Computed values

Q: What does PET-OMAD-S (machine-learned potential) give for the (11-20) surface of ScInN2 (space group R-3m) (4.9 Å film)?
A: The E_surf is 2.27 J m-2.

Q: What does DFT (PBEsol) give for monoclinic KRb3Ta4O12 (space group Cm, No. 8)?
A: The crystallographic density D_x is 6.157 g cm⁻³, the average nearest-neighbor distance is 2.079 Å, the cell length a is 9.620 Å, the length of lattice vector b is 8.486 Å, the c is 8.038 Å and the lattice parameter β (conventional cell) is 95.32 degrees.

Task: estimate the DFT (PBEsol) result for β-NiMn.
Answer: density of states N(E) averaged over approximately E_F ± 0.2 eV 0.763 states/eV per atom, degree of spin polarisation around E_F -66.15 % and largest single-site spin moment (m_max) 3.340 μB

Task: estimate the DFT (PBEsol) result for a neutral carbon monovacancy (V_C) in chromium gallium carbide MAX phase (space group P63/mmc, No. 194) (32-atom simulation cell, with respect to the elemental phases).
Answer: E_f 0.90 eV

Task: estimate the DFT (PBEsol) result for an isolated sheet of SnSi3H (Cl-terminated in place of the outermost H).
Answer: E_vac − E_VBM 5.81 eV

Q: What does DFT-LDA give for orthorhombic Sn2S3Se (space group Pmn21, No. 31)?
A: The formation energy is -0.51 eV per atom.

Task: estimate the PW91 result for the (001) face of orthorhombic NaO4Cl (thickness t = 10.7 Å) (remark: doubtful: it includes the strain energy of another functional's geometry).
Answer: E_surf 0.16 J m-2

Q: What does PET-MAD-S 1.6 (machine-learned potential) give for Al2GaPSb2 (space group I-4m2)?
A: The volume per atom is 26.0 Å³ per atom.

Task: estimate the MACE-MPA-0 (machine-learned potential) result for tetragonal Fe2CoNi (space group P4/mmm, No. 123) (remark: without LO-TO splitting).
Answer: top zone-centre optical mode 230 cm-1

Task: estimate the DFT (PBEsol) result for Co3Au (space group Pm-3m).
Answer: unscreened plasma energy averaged over polarisation directions 6.712 eV, mean ρ_0 × λ over crystal directions 6.215 10⁻¹⁶ Ω m², mixing enthalpy (reference states: Au and Co, both in space group Fm-3m) 150.4 meV/atom, polycrystalline Poisson's ratio ν (Hill average) 0.285, polycrystalline P-wave velocity 5.268 km/s and isotropic aggregate V_S 2.887 km/s

Task: estimate the DFT (PBE) result for an isolated sheet of SnCrTe3.
Answer: orientationally averaged effective hole mass (harmonic average) 0.233 mₑ and largest single-site spin moment (m_max) 2.864 μB

Q: What does DFT (PBE) give for the (0001) face of hexagonal Pt2Si3 (space group P63/mmc, No. 194) (thickness t = 12.1 Å)?
A: The average nearest-neighbor distance is 2.450 Å, the geometric slab thickness excluding atomic radii is 10.11 Å and the shortest interatomic distance d_min is 2.367 Å.

Task: estimate the DFT (PBEsol) result for neutral interstitial oxygen (O_i) in orthorhombic NbWMoSi6 (space group Fmm2, No. 42) (cell size N_atoms = 27).
Answer: density of states N(E) averaged over approximately E_F ± 0.4 eV 0.248 states/eV per atom

Task: estimate the DFT (PBEsol) result for tin at the germanium position (Sn_Ge) (site 2 of 2) in triclinic Ge2BiSb3Te8 (space group P1, No. 1) (1 out of 4).
Answer: cell length a 4.296 Å, length of lattice vector b 7.368 Å, c 13.36 Å, average distance from the impurity site to the 6 nearest atoms 3.039 Å and volume change per atom 1.289 %

Q: What does vdW-DF-cx give for the (11-20) surface of Al4P2S3 (space group P-6m2) (11.3 Å film)?
A: The vacuum work function is 4.76 eV.

Task: estimate the AM05 result for the (110) face of monoclinic Mg4Ni3 (space group C2/m, No. 12) (thickness t = 11.4 Å) (remark: doubtful: it includes the strain energy of another functional's geometry).
Answer: E_surf 1.29 J m-2

Q: What does DFT (PBE) give for Cr3B4 (space group Immm)?
A: The density of states N(E) averaged over approximately E_F ± 0.2 eV is 0.638 states/eV per atom.

Q: What does SevenNet-l3i5 (machine-learned potential) give for Mg3Al2Si3N8 (space group Pm)?
A: The bulk modulus K is 171 GPa.

Q: What does RPBE give for the (110) face of orthorhombic CoPd2Ni (space group Pmm2, No. 25) (thickness t = 6.4 Å)?
A: The net magnetic moment μ is 0.85 μB per atom.

Task: estimate the DFT-LDA result for orthorhombic Na3PN2O6 (space group Imm2, No. 44) (remark: doubtful: it includes the strain energy of another functional's geometry).
Answer: formation energy -1.38 eV per atom

Task: estimate the r2SCAN meta-GGA result for neutral arsenic on the phosphorus site (As_P) in orthorhombic Al3PAs2 (space group Imm2, No. 44) (30-atom simulation cell, with respect to the elemental phases).
Answer: E_f 0.23 eV

Task: estimate the rVV10 result for an isolated sheet of rhombohedral CdGeSe3 (space group R3m, No. 160) (3L).
Answer: density of states N(E) averaged over approximately E_F ± 0.2 eV 0.626 states/eV per atom

Task: estimate the DFT (PBE) result for the (11-20) face of trigonal Y3C2Br (space group P-3m1, No. 164) (thickness t = 5.4 Å) (remark: doubtful: it includes the strain energy of another functional's geometry).
Answer: E_surf 1.54 J m-2

Task: estimate the DFT (PBEsol) result for a neutral Nb-on-Sb antisite in NbFeSb (space group F-43m) (24-atom cell, from the pure elements).
Answer: E_f 2.63 eV